Computed values

LAK with a full core hole on r2SCAN geometries run on In-Ga-Zn oxide (amorphous, 1:3:2 metal atomic ratio), O atom (neighbours Ga at 1.81 Å (which has 4 O), Zn at 1.96 Å (4 O), In at 2.11 Å (5 O)), defect-free, melt-quenched sample 2, broadened by 1 eV, energy scale aligned to the experimental peak of ZnO (remark: not checked against measurements; a learned potential made the glass) finished: X-ray absorption cross-section σ at O K-edge peak 1 of 3 = 0.74 Mb, oxygen K-edge photoabsorption cross section at peak 2 of 3 = 0.80 Mb, oxygen K-edge X-ray absorption cross section at peak 3 of 3 = 0.92 Mb
r2SCAN with a full core hole run on non-crystalline InGaZnO4, O atom (of a hydroxyl; neighbours Ga at 2.11 Å (which has 5 O), Zn at 2.11 Å (6 O), In at 2.19 Å (5 O); H at 0.969 Å; 0.97 Å from the defect) at interstitial H (charge +1; as a hydroxyl; nearest metals Ga at 2.6 Å, In at 2.6 Å, Zn at 2.6 Å, Zn at 2.9 Å and Ga at 3.2 Å), broadened by 1 eV, energy scale aligned to the experimental peak of ZnO (remark: not checked against measurements; a learned potential made the glass; includes a lasting rearrangement of the glass) finished: X-ray absorption cross-section σ at O K-edge peak 1 of 2 = 1.78 Mb, oxygen K-edge photoabsorption cross section at peak 2 of 2 = 0.74 Mb
LAK with a full core hole on r2SCAN geometries run on amorphous indium-zinc oxide (1:1 In:Zn), O atom (neighbours Zn at 1.98 Å (which has 4 O), Zn at 2.00 Å (4 O), In at 2.14 Å (6 O), Zn at 2.16 Å (4 O)), defect-free, melt-quenched sample 3, broadened by 1 eV, energy scale aligned to the experimental peak of ZnO (remark: not checked against measurements; a learned potential made the glass) finished: X-ray absorption cross-section σ at O K-edge peak 1 of 3 = 0.98 Mb, oxygen K-edge photoabsorption cross section at peak 2 of 3 = 0.84 Mb, oxygen K-edge X-ray absorption cross section at peak 3 of 3 = 0.63 Mb
r2SCAN with half a core hole run on In-Ga-Zn oxide (amorphous, 10:1:1 metal atomic ratio), O atom (of a hydroxyl; neighbours In at 2.12 Å (which has 6 O), In at 2.27 Å (5 O), In at 2.31 Å (6 O); H at 1.002 Å; 1.0 Å from the defect) at interstitial H (charge +1; as a hydroxyl; nearest metals In at 2.7 Å, In at 2.7 Å, In at 2.8 Å, In at 2.8 Å and In at 2.9 Å), broadened by 1 eV, energy scale aligned to the experimental peak of ZnO (remark: not checked against measurements; a learned potential made the glass) finished: X-ray absorption cross-section σ at O K-edge peak 1 of 2 = 0.89 Mb, oxygen K-edge photoabsorption cross section at peak 2 of 2 = 1.44 Mb
LAK with a full core hole on r2SCAN geometries run on In-Ga-Zn oxide (amorphous, 1:1:4 metal atomic ratio), O atom (neighbours Ga at 1.86 Å (which has 4 O), Zn at 1.90 Å (4 O), Zn at 1.96 Å (4 O), Zn at 2.09 Å (5 O)), defect-free, melt-quenched sample 1, broadened by 1 eV, energy scale aligned to the experimental peak of ZnO (remark: not checked against measurements; a learned potential made the glass) finished: X-ray absorption cross-section σ at O K-edge peak 1 of 2 = 1.19 Mb, oxygen K-edge photoabsorption cross section at peak 2 of 2 = 1.13 Mb
r2SCAN with a full core hole run on In-Ga-Zn oxide (amorphous, 1:3:6 metal atomic ratio), O atom (neighbours Ga at 1.89 Å (which has 5 O), Zn at 1.98 Å (4 O), In at 2.11 Å (6 O), Zn at 2.48 Å (6 O)), defect-free, melt-quenched sample 4, broadened by 1 eV, energy scale aligned to the experimental peak of ZnO (remark: not checked against measurements; a learned potential made the glass) finished: X-ray absorption cross-section σ at O K-edge peak 1 of 3 = 1.22 Mb, oxygen K-edge photoabsorption cross section at peak 2 of 3 = 0.97 Mb, oxygen K-edge X-ray absorption cross section at peak 3 of 3 = 0.54 Mb
LAK with a full core hole on r2SCAN geometries run on In-Ga-Zn oxide (amorphous, 2:1:1 metal atomic ratio), O atom (neighbours Zn at 2.04 Å (which has 4 O), In at 2.18 Å (5 O), In at 2.20 Å (5 O), In at 2.25 Å (6 O)), defect-free, melt-quenched sample 3, broadened by 1 eV, energy scale aligned to the experimental peak of ZnO (remark: not checked against measurements; a learned potential made the glass) finished: X-ray absorption cross-section σ at O K-edge peak 1 of 3 = 1.14 Mb, oxygen K-edge photoabsorption cross section at peak 2 of 3 = 0.65 Mb, oxygen K-edge X-ray absorption cross section at peak 3 of 3 = 0.37 Mb
LAK with a full core hole on r2SCAN geometries run on In-Ga-Zn oxide (amorphous, 3:1:2 metal atomic ratio), mean spectrum of 8 random O atoms, defect-free, melt-quenched sample 4, broadened by 1 eV, energy scale aligned to the experimental peak of ZnO (remark: not checked against measurements; a learned potential made the glass) finished: X-ray absorption cross-section σ at O K-edge peak 1 of 2 = 0.84 Mb, oxygen K-edge photoabsorption cross section at peak 2 of 2 = 0.73 Mb
LAK with a full core hole on r2SCAN geometries run on amorphous In-Ga oxide (In:Ga = 1:1), O atom (neighbours Ga at 1.82 Å (which has 4 O), In at 2.08 Å (5 O), In at 2.15 Å (6 O)), defect-free, quenched sample 1, 1 eV broadening, energy scale calibrated to ZnO's measured peak (remark: not checked against measurements; a learned potential made the glass) finished: X-ray absorption cross-section σ at O K-edge peak 1 of 4 = 1.01 Mb, oxygen K-edge photoabsorption cross section at peak 2 of 4 = 0.83 Mb, oxygen K-edge X-ray absorption cross section at peak 3 of 4 = 0.51 Mb, σ_abs at the 4th of 4 O K-edge maxima = 0.41 Mb
r2SCAN with half a core hole run on amorphous In-Ga-Zn oxide (In:Ga:Zn = 1:2:1), O atom (neighbours Ga at 1.86 Å (which has 4 O), In at 2.13 Å (5 O), In at 2.23 Å (5 O), In at 2.31 Å (6 O); 2.62 Å from the defect) at an O vacancy (charge +2; the missing O was bonded to 1 In and 2 Ga; nearest metals Ga at 2.0 Å, In at 2.4 Å, Ga at 2.6 Å, Zn at 2.6 Å and In at 3.2 Å), 1 eV broadening, energy scale calibrated to ZnO's measured peak (remark: not checked against measurements; a learned potential made the glass; includes a lasting rearrangement of the glass) finished: X-ray absorption cross-section σ at O K-edge peak 1 of 2 = 0.98 Mb, oxygen K-edge photoabsorption cross section at peak 2 of 2 = 1.08 Mb
r2SCAN with a full core hole run on amorphous indium-gallium oxide (3:1 In:Ga), O atom (neighbours In at 1.99 Å (which has 5 O), In at 2.06 Å (5 O), In at 2.17 Å (6 O)), defect-free, melt-quenched sample 4, broadened by 1 eV, energy scale aligned to the experimental peak of ZnO (remark: not checked against measurements; a learned potential made the glass) finished: X-ray absorption cross-section σ at O K-edge peak 1 of 2 = 0.90 Mb, oxygen K-edge photoabsorption cross section at peak 2 of 2 = 0.87 Mb
LAK with a full core hole on r2SCAN geometries run on amorphous Ga2O3, O atom (neighbours Ga at 1.87 Å (which has 4 O), Ga at 1.91 Å (4 O), Ga at 1.93 Å (5 O); 2.3 Å from the defect) at an O vacancy (charge +2; the missing O was bonded to 3 Ga; nearest metals Ga at 2.0 Å, Ga at 2.1 Å, Ga at 2.7 Å, Ga at 3.0 Å and Ga at 3.0 Å), 1 eV broadening, energy scale calibrated to ZnO's measured peak (remark: not checked against measurements; a learned potential made the glass) finished: X-ray absorption cross-section σ at O K-edge peak 1 of 3 = 1.57 Mb, oxygen K-edge photoabsorption cross section at peak 2 of 3 = 0.99 Mb, oxygen K-edge X-ray absorption cross section at peak 3 of 3 = 0.43 Mb
r2SCAN with a full core hole run on In-Ga-Zn oxide (amorphous, 1:1:2 metal atomic ratio), O atom (neighbours Ga at 1.80 Å (which has 4 O), Ga at 1.96 Å (6 O), In at 2.09 Å (5 O)), defect-free, melt-quenched sample 2, broadened by 1 eV, energy scale aligned to the experimental peak of ZnO (remark: not checked against measurements; a learned potential made the glass) finished: X-ray absorption cross-section σ at O K-edge peak 1 of 4 = 1.00 Mb, oxygen K-edge photoabsorption cross section at peak 2 of 4 = 0.73 Mb, oxygen K-edge X-ray absorption cross section at peak 3 of 4 = 0.74 Mb, σ_abs at the 4th of 4 O K-edge maxima = 0.48 Mb
r2SCAN with half a core hole run on In-Ga-Zn oxide (amorphous, 4:2:3 metal atomic ratio), O atom (neighbours Ga at 1.82 Å (which has 4 O), Zn at 1.99 Å (5 O), In at 2.08 Å (6 O); 3.38 Å from the defect) at an O vacancy (charge 0; the missing O was bonded to 1 In and 2 Ga; nearest metals Ga at 1.5 Å, In at 1.7 Å, Ga at 2.9 Å, In at 3.0 Å and Zn at 3.2 Å), broadened by 1 eV, energy scale aligned to the experimental peak of ZnO (remark: not checked against measurements; a learned potential made the glass) finished: X-ray absorption cross-section σ at O K-edge peak 1 of 3 = 0.91 Mb, oxygen K-edge photoabsorption cross section at peak 2 of 3 = 0.90 Mb, oxygen K-edge X-ray absorption cross section at peak 3 of 3 = 0.92 Mb
LAK with a full core hole on r2SCAN geometries run on amorphous indium-zinc oxide (1:3 In:Zn), O atom (neighbours Zn at 1.99 Å (which has 4 O), In at 2.06 Å (4 O), In at 2.18 Å (5 O), In at 2.44 Å (5 O); 2.7 Å from the defect) at an O vacancy (charge 0; the missing O was bonded to 2 In and 1 Zn; nearest metals Zn at 1.6 Å, In at 1.9 Å, In at 2.3 Å, Zn at 2.7 Å and Zn at 3.1 Å), broadened by 1 eV, energy scale aligned to the experimental peak of ZnO (remark: not checked against measurements; a learned potential made the glass; it may ionize in a larger cell) finished: oxygen K-shell absorption cross-section σ at the spectrum's only peak = 1.07 Mb